First-principles data

ZrHfO4 (Pc), W-on-Hf substitution paired with an Y-on-Zr substitution, an ordered alloy, in its lowest form at each charge by DD-r²SCAN (remark: not checked against measurements) => V_rel (q = +1, EF = VBM) 2.3 Å³, relaxation volume at charge +1, Fermi level at the bottom of the conduction band 4.4 Å³, ∂E^f/∂ε_biax, (001) plane, tensile ε > 0, q = +1, EF = VBM -54 meV/%, ∂E_form/∂ε for [100] uniaxial loading with free lateral relaxation, tensile strain positive, charge +1, Fermi energy at the VBM -49 meV/%
reaction Al(CH3CH(CH2)CH3)3* → Al(CH3CH(CH2)CH3)2* + CH3CH(CH2)CH3* on Al-terminated RuAl(100) precovered with 1.9 acac per nm², 1.61 nm² cell, acac: acetylacetonate by rev-vdW-DF2 (remark: this method missed its lab check on clean surfaces' barriers; the barrier may be too high, as the path starts above the reactants' lowest state; any barrier to entering the layer is left out; only an estimate, as no saddle converged) => ETS − E(gas-phase reactant) -0.84 eV
amorphous Ga-Zn oxide (Ga:Zn = 2:1), O atom (bonded to 1 Ga and 2 Zn; 2.72 Å from the defect) at an O vacancy holding one H (charge +1; as H on metal; the missing O was bonded to 2 Ga and 1 Zn; nearest metals Ga at 1.8 Å, Zn at 2.1 Å, Ga at 2.7 Å, Ga at 3.6 Å and Ga at 3.6 Å) by r2SCAN (remark: such values missed their lab check; a learned potential made the glass) => ¹⁷O quadrupolar coupling constant C_Q 5.45 MHz, asymmetry parameter η of the electric field gradient tensor 0.65
α-cristobalite SiO2(101) surface with 4.9 single silanol groups per nm², loss peak (mostly the O-H stretch of weakly hydrogen-bonded OH bonded to Si) in the infrared difference spectrum (after less before, reacting groups only, field normal to the surface, 20 cm-1 line width) of the step Zn-O-H* + Hf(NMe2)4 → Zn-O-Hf(NMe2)3* + HNMe2 (earlier: ZnMe2 binds at O-H and loses Me as CH4, then H2O replaces the grafted group's Me with OH, releasing CH4), 1.6 nm² cell by r²SCAN+rVV10 (remark: not checked against measurements; the product may have lower forms) => magnitude of the negative IR difference peak per cell, as the intensity of one line of equal height 18 km/mol
La-doped cubic SrTiO3 (Pm-3m) with 3.7% of the Sr sites substituted (6.2×10²⁰ cm⁻³), periodic array of neutral dopants, at the undoped r2SCAN lattice, no spin-orbit coupling by r2SCAN (remark: the same calculation in HSE06 missed its lab check; forms that distort the whole host were lower) => Fermi energy referenced to the VBM 2.461 eV, optical effective mass of electrons m*_opt 0.726 m0, ħω_p 1.09 eV
AlZr3 (Pm-3m), Zr randomly substituted for Al, 5.8 per 100 lattice sites, or 23% of the Al sites, atoms at rest, averaged over directions by r²SCAN + Kubo-Greenwood on PBEsol geometries => electrical resistivity in the T → 0 limit 81.2 μΩ cm, specific residual resistivity of the defects ρ0/c 14 μΩ cm per % of sites
the aqueous cleavage of the Si-O bond of SiF2-O in the ring SiF2O(SiH2O) (a cluster model of strained SiO2) by H3PO4, 3 further explicit waters, etchant at 1 mol/L, associative path by PBE0-D3(BJ)/SMD//B3LYP-D4 (remark: this method missed its lab check) => Gibbs free energy of association of the separated reactants into the reactant complex at 25 °C 22.2 kJ mol⁻¹, relative free energy ΔG of the adduct IM1 at 25 °C (separated reactants taken as zero) -13.8 kJ mol⁻¹, relative Gibbs energy of TS2 (2 H transfers, 25 °C, separated reactants = 0) -14.2 kJ mol⁻¹, Gibbs free energy of the second intermediate (adduct) relative to the separated reactants at 25 °C -32.1 kJ mol⁻¹, G_rel of TS3 (Si–O formation + H transfer, 25 °C, zero at isolated reactants) 19.5 kJ mol⁻¹, G(INT3, adduct) − G(separated reactants) at 25 °C -15.7 kJ mol⁻¹
gaseous Mo(PMe3)2, name: bis(trimethylphosphine)molybdenum by binary-encounter-Bethe (BEB) theory on G0W0 levels//ωB97X-D3(BJ) (remark: not checked against measurements) => total electron-impact ionization cross section at 8 eV 5.85 Å², total electron-impact ionization cross section at 10 eV 8.66 Å², total electron-impact ionization cross section at 12 eV 11.3 Å², total electron-impact ionization cross section at 15 eV 15.7 Å², total electron-impact ionization cross section at 20 eV 23.9 Å², total electron-impact ionization cross section at 30 eV 34.0 Å²
polar orthorhombic (Pca21) ZrO2 with La on 6.25% of the cation sites and compensating vacancies on 1.56% of the O sites, (001) film at +2% biaxial strain, one quasi-random Zr30La2O63 cell, uniform polarization reversal through the tetragonal structure by r²SCAN+rVV10 => transition-state cell volume normalised by the number of cation sites 35.68 Å³, calculated energy band gap (at the transition state) 3.88 eV
Al–O bond cleavage in AlCl2(H2O)-OAl(OH)2(H2O) (a cluster model of Al2O3) by HCl in aqueous solution, 3 further explicit waters, etchant at 1 mol/L, its parts already together, a path on which the metal first binds the new group by LC-ωPBE-D3(BJ)/SMD//B3LYP-D4 (remark: this method missed its lab check; the change with temperature is unreliable; the metal has fewer neighbors than in many solids, so may react far more easily than its film; the metal may hold too few waters; ωB97M-V's barriers on metals are below measured ones; forms with a further bridge, which can be much lower, were left out) => log10 of the Eyring rate constant per bond (s⁻¹) at 80 °C and 1 M preassociated etchant 3.6
wurtzite ZnO (P6_3mc), Si-on-Zn substitution paired with an O vacancy defect, net spin 1 μB at charge +3 and 0 μB at charge +2 by DD-r²SCAN (remark: one charge is never the lowest (negative U); the pair isn't bound at some charges) => configuration-coordinate difference ΔQ between the q = +3 and q = +2 equilibrium geometries 4.85 amu^½ Å, largest shift in atomic position between the relaxed +3 and +2 charge states 0.33 angstrom
the gas-phase ligand exchange PtF6 + SiH2Cl2 → PtClF5 + SiH2ClF by ωB97X-D3(BJ) => ΔS_rxn at 298 K and 1 bar 22.1 J/(mol K), ΔZPVE from reactants to products -0.8 kJ mol⁻¹
SiHI2(ads) on C54-TiSi2(111) (Si-term., 5.9 I/nm² preadsorbed), 1.36 nm² cell by r²SCAN+rVV10//rev-vdW-DF2 (remark: the same calculation in rev-vdW-DF2 missed its lab check on clean surfaces; the surface itself rearranges; the layer rearranges into a higher form than its reference, and a lower one may exist; the layer has a lower arrangement that the search missed) => formation energy taking HI(g), SiH4(g) and H2(g) as reference states -1.54 eV, weakening of adsorption relative to the clean surface (positive if weaker) 0.91 eV
HfSiO4 (I41/amd), Cu on Hf's site, charge -1, spin 1, about C2v symmetry, nucleus: O with 1 Si at 1.63 Å, 1 Cu at 2.00 Å and 1 Hf at 2.14 Å, 2.0 Å from the atom with the most spin, mean of 2 alike by r²SCAN on HSE06 geometries => ¹⁷O quadrupolar coupling constant CQ 5.03 MHz, net spin within the atom's Voronoi cell 0.221 electrons
VC (Fm-3m), in tension along [100], other stresses relaxed by PBEsol (remark: past the first instability in r2SCAN) => true stress in tension at 20% strain 42.4 GPa, true stress in tension at 22.5% strain 41.2 GPa
a-InGaZnO (In:Ga:Zn = 3:2:1), O atom (neighbours Ga at 1.88 Å (which has 5 O), Zn at 1.98 Å (4 O), In at 2.12 Å (6 O), Ga at 2.22 Å (5 O)), defect-free, quenched sample 4, 1 eV broadening, energy scale calibrated to ZnO's measured peak by r²SCAN with a full core hole (remark: not checked against measurements; a learned potential made the glass) => σ_peak (O K-edge absorption, 1st of 2 peaks) 1.27 Mb, peak absorption cross section at the oxygen K edge (2nd peak out of 2) 0.85 Mb